LAK on r2SCAN geometries gives an O atom (bonded to 1 In, 2 Ga and 1 Zn; 3.43 Å from the defect) at interstitial H (charge +1; as a hydroxyl; nearest metals Ga at 2.4 Å, Zn at 2.4 Å, Zn at 2.5 Å, Zn at 2.8 Å and Ga at 2.9 Å) in amorphous InGaZnO4 (remark: such values missed their lab check; a learned potential made the glass) a ¹⁷O quadrupolar coupling constant C_Q of -2.43 MHz.